Calculated properties

A (110) film of Pd2Au8Ag (about 8 Å thick (on the ordered crystal's own axes), with Hg for the outermost Au) was studied in GGA-PBEsol, where its mean distance to the nearest neighbour equals 2.776 Å, its height between the outermost atoms equals 7.555 Å and its distance from a replaced site to the nearest atom of the rest of the film equals 2.828 Å. Within r²SCAN, InAl3As2Sb2 [Cmm2, no. 35] is found to have a lattice constant a of 8.496 Å, a lattice constant b of 8.537 Å and a lattice constant c of 6.030 Å. Co substituting for Ag in AgNCO [R-3] (1 in 6) was studied in r²SCAN (remark: doubtful: the cell isn't fully relaxed), where its net spin moment of the cell equals 2 μB and its largest spin moment on one atom equals 1.846 μB. A substitutional Rh impurity at the Cd site in chalcopyrite cadmium germanium diphosphide [I-42d, no. 122] (1/8 substitution) was studied in optPBE-vdW, where its substitution energy equals 0.22 eV. Sc3CP [Cmcm, no. 63] was studied in GGA-PBEsol, where its formation energy equals -0.98 eV/atom. Within GGA-PBEsol, a neutral Hf vacancy defect in HfZr2N [Immm, no. 71] (36-atom cell, chemical potentials of the pure elements) is found to have a formation energy of 3.83 eV. Within r²SCAN, a substitutional P impurity at the Te site in Cd3HgSe2Te2 [Amm2, no. 38] (1/8 substitution) is found to have a substitution energy of 1.57 eV. Within GGA-PBEsol, YMnSiN (100) [P4/nmm, no. 129] (t_film = 3.6 Å) is found to have a magnetic moment of 0.12 μB/atom.